- Pd20Te7 (R-3): GGA-PBEsol total e–ph coupling constant 0.52, Σλ_ν/λ for the three lowest phonon branches (ν = 1–3) 21 %, superconducting transition temperature 0.63 K, Tc (anisotropic) 0.67 K, critical temperature Tc estimated with McMillan's equation 0.76 K, Tc (Allen-Dynes) 0.78 K